First-principles data

one Nb atom on free-standing monolayer h-BN with a four-atom hole (one N and its three neighbours) (where it lands) was studied in r2SCAN+rVV10, where its Bader charge of Nb equals 2.09 e, its Hirshfeld moment of Nb equals 1.01 μB, its net spin moment equals 1 μB, its shortest Nb-N distance equals 1.98 Å and its shortest Nb-B distance equals 2.63 Å.
rutile-phase TiO₂ with 1 substitutional Hf on the Ti sublattice per 8-formula-unit supercell (coherent (110) film at -2% biaxial strain, one C2/m domain, ideal rutile axes chosen so that a ≤ b, 0 K, strain held constant) was studied in r2SCAN+rVV10 with PBEsol's Born charges and ε∞ (remark: this method missed its lab check; for one orientation of the dopants; undoped rutile TiO2 comes out much too soft), where its mean static permittivity equals 113, its static permittivity normal to the film equals 164, its static permittivity along a equals 120, its static permittivity along b equals 120 and its static permittivity along c equals 98.4.
Within r2SCAN on r2SCAN+rVV10 geometries, a surface N atom (bonded to 2 H and Si, and to Al of the adsorbate; donating an H bond to N; level with the adsorbate-free surface's top heavy atom; one of 2 alike) beside the adsorbed product of the step N-H* + AlCl3 → N-AlCl2* + HCl on β-Si3N4(0001) with 6.0 NH2 and 6.0 NH per nm² (coverage 0.67 per nm²) (remark: the product may have lower forms) is found to have a Bader charge of N (ground state) of -1.68 e, a Bader charge of N (with the core hole, counting its charge) of -1.48 e and a range of the initial-state N 1s shifts over the like atoms (highest less lowest) of 0.19 eV.
Within PBEsol, random vacancies on the Sc sublattice of scandium trialuminide (Pm3̄m) (2.9 defects per 100 lattice sites, i.e. 12% of the Sc sublattice) is found to have a root-mean-square displacement of the atoms from their lattice sites of 0.05 Å and a largest principal strain against the perfect crystal at equal volume (in any cell, uncertain by up to 2 points) of 0.2 %.
the gas-phase reaction SiI(CH3)3 → Si(CH2)(CH3)2 + HI was studied in transition-state theory on r2SCAN-D4//ωB97M-V with Lindemann falloff (remark: the same calculation in ωB97M-V missed its lab check on main-group rates; the saddle lies below the separated products), where its log10 of the rate constant in s⁻¹ (300 °C, in 100 Pa of N2) equals -11.0.
interstitial H in a stack of monoclinic ZrO₂(010) between TiN(001) electrodes with 5.5 extra O per nm² (interface 1, 3.3 Å on the electrode side, density per area 9.2×10¹³ cm⁻²) was studied in HSE06 (remark: one site in one model; only metastable here; not checked against measurements), where its formation energy at the electrode's Fermi level (against H2 molecules) equals 2.16 eV.
Within r2SCAN+rVV10//rev-vdW-DF2, CH₃CH₂CH₂ on Si-terminated NiSi₂(111) (remark: the same calculation in rev-vdW-DF2 missed its lab check) is found to have a formation energy (against CH4(g) and H2(g)) of 1.02 eV.
The reaction Y-O + H2O → Y-OH + H-O of one molecule with one Y-O bond in Y₂O₃ glass (one scissile bond of 3.91 Å picked for a low-energy TS, attacked Y centre bearing 5 O, departing O bearing 3 Y at 81°, 89° and 136° to the scissile bond) was studied in rev-vdW-DF2 on r2SCAN+rVV10 geometries (remark: the same calculation in r2SCAN+rVV10 missed its lab check on reaction energies; a learned potential made the glass; other bonds change too; the search is unsure in glasses with a metal; the molecule falls apart with no barrier; the attacked bond doesn't fully break; counted from a lower form of the glass), where its reaction energy (from the free gas and the empty glass, negative if favourable) equals -1.04 eV.
Al replacing Ga, plus added H, near the interface of an amorphous Al₂O₃ layer on amorphous InGa₃Zn₂O₈ (2.1 Å from interface 1 on the amorphous InGa₃Zn₂O₈ side) was studied in r2SCAN (remark: one site in one model; not checked against measurements), where its passivation reaction energy (negative if exothermic) exchanging atoms with H2 molecules (Fermi level at mid-gap of amorphous InGa3Zn2O8) equals -1.48 eV.
A Zn atom (bonded to 5 O; 3.04 Å from the defect) at an O vacancy holding one H (charge +1; as H on metal; the missing O was bonded to 2 In and 1 Zn; nearest metals In at 2.1 Å, In at 2.1 Å, Zn at 2.3 Å, Ga at 2.9 Å and Zn at 3.1 Å) in InGaZnO₄ in the amorphous phase was studied in LAK on r2SCAN geometries (remark: such values missed their lab check; a learned potential made the glass; the structure isn't a minimum in HSE06), where its quadrupole coupling C_Q of ⁶⁷Zn equals 22.4 MHz.
an O vacancy with added N near the interface of amorphous Al2O3 on amorphous In3GaZn2O8 (5.2 Å into the amorphous Al2O3 from interface 1) was studied in HSE06 (remark: one site in one model; shallow levels aren't counted), where its stable charge with the Fermi level at the VBM of amorphous In3GaZn2O8 equals 1 e and its stable charge with the Fermi level at the CBM of amorphous In3GaZn2O8 equals -1 e.
Within transition-state theory with Eckart tunneling on r2SCAN-D4//ωB97X-D3(BJ), the gas-phase oxidative addition RhCp + CH3OH → RhH(CH3O)Cp (remark: the same calculation in ωB97M-V missed its lab check on rates; needs a change of spin, so may be far slower; may be far slower at low pressure) is found to have a log10 of the rate constant in cm³ molecule⁻¹ s⁻¹ (100 °C, singlet path, high-pressure limit) of -9.8, a log10 of the rate constant in cm³ molecule⁻¹ s⁻¹ (200 °C, singlet path, high-pressure limit) of -10.6, a log10 of the rate constant in cm³ molecule⁻¹ s⁻¹ (300 °C, singlet path, high-pressure limit) of -11.3 and a log10 of the rate constant in cm³ molecule⁻¹ s⁻¹ (400 °C, singlet path, high-pressure limit) of -11.7.